{"compound": "Pb3Cd2S5", "space_group": "#139", "system": "under biaxial strain of -1.5% in the (100) plane", "method": "PBEsol", "elastic strain energy [meV per atom]": 3.927, "average of the two in-plane principal stresses (tension taken as positive) [GPa]": -1.820}